DFT results

r2SCAN+rVV10 gives AgBr6CdNa2 (P1) a hole mass (at 8° from [11−1]) of 4.0 m_e, a hole mass (at 17° from [101]) of 7.2 m_e and a hole mass (at 21° from [1−10]) of 11 m_e.